First-principles data

formula & symmetry & system & functional & remark & result \\
\hline
ordered Cd$_{0.5}$Zn$_{0.5}$S$_{0.625}$Te$_{0.375}$ & P3m1 & point defect Br$_{S}$ (site 5 of 5), 1 in 15 & PBEsol & - & substitutional energy 0.68 eV \\
Pb$_{2}$CdSnSe$_{4}$ (lead cadmium tin selenide) & R3m & (11-20) face, 10.5 Å film & HSE12 & - & valence band maximum below the vacuum level 5.13 eV \\
intermetallic Mg$_{14}$YSn & P-6m2 & point defect Sn$_{Mg}^{×}$ (next to 12 Mg), 32-atom cell & LDA & - & density of states within about 0.4 eV of the Fermi energy 0.521 states/eV per atom \\
intermetallic CaAl$_{4}$ (100) & I4/mmm & 8.6 Å film & HISS & doubtful: it includes the strain energy of another functional's geometry & surface energy σ 0.88 J/m2 \\